Adsorbed atomic C on the (111) surface of Rh [Fm-3m] (unreconstructed, with the B step (close-packed, with a triangular microfacet), on the vicinal (332) surface with terraces 12.3 Å wide, one C per 8.0 Å of step, with C at the step, bonded to 1 Rh of the step's edge, 1 Rh of the terrace and 2 Rh of the step's foot) was studied in GGA-PBEsol (remark: converged only to about 0.04 eV), where its work function change relative to the clean surface equals 0.14 eV.

Within GGA-PBEsol, the Co impurity on the (0001) surface of hexagonal Ru [P6₃/mmc] (Co substituting for a surface Ru atom at the foot of the close-packed A step (square microfacet), one per 8.1 Å of step, unreconstructed vicinal (011̄9) surface, alternating A and B steps, mean terrace width 10.5 Å) (remark: converged only to about 0.04 eV) is found to have a work function change relative to the clean surface of 0.00 eV.